Simulation summary

DFT-HSE06 predicts that substitutional Y in Ge (at the measured lattice, charge 0, spin 1/2, about C3v symmetry, nucleus: Ge with 4 Ge at 2.45 to 2.48 Å, 4.35 Å from the atom with the most spin, mean of 3 alike) (remark: this charge is never the stable one; probably depends on the cell's size; sensitive to the k-mesh; the isotropic part lacks core polarization) has a ⁷³Ge principal hyperfine coupling constant of smallest magnitude of -4.67 MHz, an intermediate-magnitude principal value of the ⁷³Ge hyperfine tensor of -4.76 MHz and a largest-magnitude principal value of the ⁷³Ge hyperfine tensor of -9.58 MHz. DFT-r2SCAN gives an O atom (bonded to 3 In and 1 Ga; 2.73 Å from the defect) at an O vacancy holding two H (charge +2; as one H on metal and a hydroxyl; the missing O was bonded to 3 In and 1 Ga; nearest metals Ga at 2.0 Å, In at 2.1 Å, In at 2.2 Å, In at 2.4 Å and In at 3.6 Å) in a-InGaO (In:Ga = 3:1) (remark: not checked against measurements; a learned potential made the glass; without the cell's charged background, about 0.2 eV higher per unit of positive charge; with the core hole its sign may differ) an initial-state O 1s core-level binding energy shift relative to the O average in the defect-free film of 0.24 eV and an initial-state contribution to the O 1s binding energy shift, referenced to the same atom with no defect present of 0.13 eV. optB86b-vdW on r²SCAN geometries predicts that Sn on Ti's site in TiSi2 [Cmcm] (remark: not checked against measurements) has a dissolution energy of Sn with elemental bulk Sn and Ti as reference states of 5.96 eV. DFT-r2SCAN gives Sc replacing Al in OsAl [Pm-3m, no. 221] (rich limits set by the pure elements or spontaneous vacancies, ignoring other compounds) (remark: not checked against measurements) a Sc impurity formation energy in the Os-rich limit, referenced to bulk Sc of -0.67 eV and a Sc impurity formation energy in the Al-rich limit, referenced to bulk Sc of 0.21 eV. DFT-r2SCAN predicts that diffusion of carbon in bulk iridium (remark: this method missed its lab check) has an interstitial C hop barrier of 1.55 eV. DFT-PBEsol gives randomly distributed substitutional Mg on Ta sites in Ta [Im-3m, no. 229] (6.0 per 100 lattice sites) a Fermi-level DOS per atom of 1.2 states/(eV atom). PBEsol on rescaled r²SCAN geometries gives an added nitrogen atom in amorphous W2C (mean over cells, without zero-point energy) (remark: not checked against measurements; a most stable site has a host atom moved to another place, and a lower one may have been missed; the chain of hops may not join up in DFT; for H in metallic glasses such barriers are mostly above the measured ones; a learned potential made the glass) an E_a,diff of 2.52 eV. CCSD(T)//ωB97X-D3(BJ) gives gaseous Si(NiPr2) (name: (diisopropylamido)silicon) (remark: not checked against measurements; a ground state's spin is unsure; more diffuse functions might bind the anion more) an adiabatic electron affinity EA_ad of 0.13 eV and a vertical detachment energy (VDE) of the anion of 0.21 eV. r²SCAN+rVV10//rev-vdW-DF2 gives the reaction Al(C2H5)2(EtCp)* → Al(C2H5)2* + (EtCp)* on Al-terminated NiAl(100) (remark: the same calculation in rev-vdW-DF2 missed its lab check; an adsorbate's ring lies on the surface, and has nearly left its metal) a reaction barrier measured from the adsorbed reactant of 0.61 eV. RPBE on r²SCAN+rVV10 geometries predicts that a shorted capacitor with a tetragonal BaTiO3 (001) ferroelectric layer (P4mm) on SrRuO3(001) with SrO termination and under Al(001) (17 cation planes thick, ending in TiO2, cubic perovskite SrRuO3 and fcc Al strained to fit the film, abrupt single-domain model, polarized away from the top interface) (remark: not checked against measurements; an electrode reconstructed; sensitive to spin; carriers spilled into the film in r2SCAN+rVV10, so barriers and fields reflect a pinned band edge, not the interface) has an out-of-plane electric field in the film (negative when opposite to the polarization) of 1.1 MV/cm. HSE06 at r²SCAN's lattice gives Ga on Si's site next to P on Ge's site in zinc-blende SiGe [F-43m] (an ordered alloy, charge 0, C3v symmetry) a mean P–Si distance over 3 neighbors of the defect P atom in a 64-site cell with one k-point of 2.331 Å. TASK gives Y on Hf's site near the interface of monoclinic HfO2(001) on amorphous SiO2 (0.9 Å into the monoclinic HfO2 from interface 2, at a site bonded to 7 O) (remark: one site in one model; a metastable level in HSE06; involves a charge at which the stack's own anions bond to each other; the same calculation in HSE06 missed its lab check) a (+1/0) charge transition level above the VBM of monoclinic HfO2 of 0.60 eV. a mean-field microkinetic model on r²SCAN+rVV10//rev-vdW-DF2 (worse than guessing on published processes) predicts that thermal ALD of Mo on Mo(111) using MoOCl4 and CH3OH (doses: 10 Pa for 2 s then 100 Pa for 10 s, with 5 s purges) (remark: this model missed its lab check; saturation is unsure, as dense layers rebuild the surface; etching; that may be false, as this functional puts deposition too far uphill) has a net Mo atom uptake per ALD cycle at 400 °C of -2.3 atoms/nm². DFT-r2SCAN predicts that a Ga atom (bonded to 5 O; 2.79 Å from the defect) at interstitial H (charge -1; as a hydroxyl; nearest metals Ga at 2.4 Å, Ga at 2.7 Å, Ga at 2.7 Å, In at 2.7 Å and In at 2.8 Å) in amorphous multicomponent oxide with In, Ga and Zn cations in a mole ratio of 1:3:2 (remark: not checked against measurements; a learned potential made the glass; metals trap two of the electrons, and in HSE06 such forms are almost never as stable as charge +1; without the cell's charged background, about 0.2 eV higher per unit of positive charge; with the core hole its sign may differ) has an initial-state Ga 1s core-level binding energy shift relative to the Ga average in the defect-free film of 0.14 eV and an initial-state contribution to the Ga 1s binding energy shift, referenced to the same atom with no defect present of 0.07 eV. r²SCAN+rVV10 predicts that the reaction CH3* + H* → CH2* + H2(g) (elimination from an adsorbed fragment; the group's H leaves with the other site's H) at two bonded surface atoms (Si-CH3 and C-H) on (11-20)-oriented 4H-SiC with an otherwise H-saturated surface (1.07 nm² cell) (remark: its k-points omit Γ, so the gap may be too wide; the path's product lies well above the lowest) has a theoretical thin-slab E_g including surface states after reaction and desorption of any gaseous byproduct of 1.79 eV. DFT-HSE06 predicts that Sb replacing Y in cubic Y2O3 [Ia-3, no. 206] (charge +1, spin 1/2, on the Y site with 6 O at a mean 2.28 Å, about C3 symmetry, nucleus: Sb with 6 O at 2.12 to 2.22 Å, part of the defect and with the most spin) (remark: this charge is never the stable one; the isotropic part lacks core polarization) has a ¹²¹Sb principal hyperfine coupling constant of smallest magnitude of 15607 MHz, a ¹²¹Sb HFC tensor principal value (intermediate in magnitude) of 15607 MHz and a largest-magnitude principal component of A(¹²¹Sb) of 15673 MHz. DFT-HSE06 predicts that interstitial O near the interface of SiO2 on the polar faces of 4H-SiC (2.2 Å into the 4H-SiC from interface 2, the C face, (000-1), of 4H-SiC against SiO2, bonded to 3 Si at charge +2, bonded to 1 C + 2 Si at charge -2) (remark: one site in one model; involves a charge that breaks a bond of the interface's own; this method missed its lab check) has an effective correlation energy U_eff at charge state -1 of -0.02 eV. B3LYP-D4/C-PCM predicts that the second transition state in the aqueous oxidation of the Si-H bond of SiH(OH)2-H by HO2⁻ (3 further explicit waters, etchant at 1 mol/L, multistep oxidation; at this point: H-O forms, Si-H breaks, O-O breaks and H transfer) has a Si–H(leaving group) distance of 1.620 Å and an unsigned wavenumber of the imaginary mode of 664 1/cm. DFT-r2SCAN gives a Zn atom (bonded to 4 O; 3.75 Å from the defect) at an O vacancy (charge 0; the missing O was bonded to 1 In, 1 Ga and 1 Zn; nearest metals Zn at 1.6 Å, Ga at 1.6 Å, In at 2.2 Å, Ga at 3.2 Å and Ga at 3.7 Å) in amorphous In-Ga-Zn oxide (In:Ga:Zn = 3:2:1) (remark: not checked against measurements; a learned potential made the glass; with the core hole its sign may differ) an initial-state Zn 1s core-level binding energy shift relative to the Zn average in the defect-free film of 0.20 eV and an initial-state contribution to the Zn 1s binding energy shift, referenced to the same atom with no defect present of -0.02 eV. DFT-r2SCAN predicts that a Zn atom (bonded to 4 O; 3.80 Å from the defect) at an O vacancy holding two H (charge 0; as two H on metals; the missing O was bonded to 1 Ga and 2 Zn; nearest metals Ga at 1.8 Å, Zn at 2.0 Å, Zn at 2.1 Å, Zn at 2.8 Å and Zn at 3.7 Å) in a-GaZnO (Ga:Zn = 1:1) (remark: not checked against measurements; a learned potential made the glass; with the core hole its sign may differ) has an initial-state Zn 1s core-level binding energy shift relative to the Zn average in the defect-free film of -0.17 eV and an initial-state contribution to the Zn 1s binding energy shift, referenced to the same atom with no defect present of 0.40 eV. DD-RSH-CAM predicts that Cu on Mo's site in 2H-MoS2 [P63/mmc] (remark: this method missed its lab check) has a maximum stable charge state of 0.00 e and a lower end of the stable charge-state range of -2 e. PBEsol on r²SCAN geometries gives W-site B in amorphous W50Si20N30 (mean over sites) (remark: not checked against measurements; a learned potential made the glass; the glass settled further at some sites) a substitution energy relative to bulk B and bulk W of 0.66 eV. r²SCAN+rVV10 in VASP predicts that a single Sn adatom on Si(111), with one Cl on each top Si atom (remark: this method missed its lab check on barriers; a lower route may have been missed; the adatom is metastable, as it's lower once it enters or rearranges the surface; may depend on the cell and k-mesh) has a minimum activation energy for surface diffusion by hopping of 0.429 eV. LAK on r²SCAN geometries predicts that a Ga atom (bonded to 4 O; 3.21 Å from the defect) at an O vacancy with one H 2.1 Å away (charge -1; as H on metal; the missing O was bonded to 3 Ga; the metals nearest to the vacant site are Ga at 1.4 Å, Ga at 1.6 Å, Ga at 2.2 Å, Ga at 3.2 Å and Ga at 3.6 Å) in amorphous Ga2O3 (remark: such values missed their lab check; a learned potential made the glass; metals trap two of the electrons) has a C_Q(⁷¹Ga) of 11.4 MHz. r²SCAN on HSE06 geometries predicts that a pair made of N replacing O and N replacing O in m-ZrO2 (charge +1, spin 1/2, on the O site with 3 Zr at a mean 2.09 Å and the O site with 3 Zr at a mean 2.09 Å, about C1 symmetry, nucleus: O with 3 Zr at 2.06 to 2.12 Å, 2.74 Å from the atom with the most spin) (remark: in a test radical the isotropic part was over 25% off the all-electron value) has a ¹⁷O hyperfine coupling (A_xx + A_yy + A_zz)/3 of -7.23 MHz and an anisotropic ¹⁷O hyperfine coupling constant b (A∥ = a + 2b) of -3.34 MHz. DFT-PBEsol gives the band of the bend of CH bonded to two C and Ru (the 2nd highest in wavenumber of 5 such; one mode per cell) at the reacting site before the step O-Ru(C5H5)* + HCOOH → O-Ru(O2CH)* + CpH (earlier: RuCp2 binds at O-H and loses Cp as CpH) on α-cristobalite SiO2(101) surface with 4.9 single silanol groups per nm² (1.6 nm² cell) (remark: not checked against measurements) an IR intensity per cell with the field normal to the surface of 0.0 km/mol. DFT-HSE06 predicts that a pair made of a missing Al atom and C replacing Al in corundum (Al2O3) (charge +2, spin 2, about C1 symmetry, nucleus: O with 4 Al at 1.87 to 2.00 Å, 9.22 Å from the atom with the most spin) (remark: the ground state is unsure) has a ¹⁷O A-tensor eigenvalue of smallest magnitude of -0.90 MHz, a ¹⁷O principal hyperfine coupling constant (middle by magnitude) of -1.15 MHz, a largest-magnitude principal value of the ¹⁷O hyperfine tensor of -20.0 MHz and a core-polarization contribution to the ¹⁷O isotropic hyperfine coupling constant of 5.27 MHz. DFT-r2SCAN predicts that In interstitial migration in TiTaN2 [I41/amd, no. 141] (an ordered alloy) has a Bader atomic charge of indium in the transition-state configuration of 0.86 e, a magnetic moment of In at the transition state of 0 Bohr magnetons, a relaxation volume ΔV_rel at the transition state of 31.5 Å3, a closest In-N contact in the saddle-point configuration of 2.04 Å and a closest In-Ti contact in the saddle-point configuration of 2.32 Å. r²SCAN with semicore states predicts that an O atom (bonded to 3 Zn at 1.91 to 1.95 Å) in a-GaZnO (Ga:Zn = 1:2) (defect-free, quenched sample 4) (remark: such values missed their lab check; a learned potential made the glass) has a C_Q(¹⁷O) of 2.57 MHz. DFT-r2SCAN gives Lu-substituted β-Ga2O3 (C2/m, Lu on Ga sites, Lu/(Lu+Ga) = 4.17 at.%, 1.6×10²¹ cm⁻³) (periodic array of neutral dopants, site beside 6 O, at the undoped r2SCAN lattice, a competing form, moved to the site beside 4 O, site symmetry m) (remark: not checked against measurements) an energy relative to the preferred form with site symmetry m of 0.95 eV, an average bond length around Lu of 2.019 Å, a length of the shortest bond to lutetium of 2.003 Å, a longest Lu nearest-neighbor bond length of 2.040 Å and a Lu displacement from the substitutional site of 0.13 Å. DFT-r2SCAN gives interstitial C at the core of the pure screw threading dislocation with b = [0001] in AlN [P63mc, no. 186] (Burgers vector [0001], line along [0001], lowest core structure found, one defect per 10.0 Å of line) (remark: not checked against measurements) an ε(+2/+1) − E_VBM,bulk at the core of 1.65 eV, an ε(+1/0) − E_VBM,bulk at the core of 2.18 eV, an ε(0/-2) − E_VBM,bulk at the core of 2.98 eV, an ε(+2/+1) − E_VBM in the bulk of 1.46 eV, an ε(+1/0) − E_VBM in the bulk of 2.20 eV and an ε(0/-1) − E_VBM in the bulk of 3.11 eV. DFT-r2SCAN predicts that an O atom (bonded to 2 In and 2 Zn; 2.73 Å from the defect) at an O vacancy (charge +2; the missing O was bonded to 2 In and 2 Zn; nearest metals In at 2.3 Å, In at 2.5 Å, Zn at 2.5 Å, Zn at 2.7 Å and Zn at 2.8 Å) in amorphous multicomponent oxide with In, Ga and Zn cations in a mole ratio of 5:1:3 (remark: not checked against measurements; a learned potential made the glass; includes a lasting rearrangement of the glass; without the cell's charged background, about 0.2 eV higher per unit of positive charge; with the core hole its sign may differ) has an initial-state O 1s core-level binding energy shift relative to the O average in the defect-free film of 0.50 eV and an initial-state contribution to the O 1s binding energy shift, referenced to the same atom with no defect present of 0.27 eV.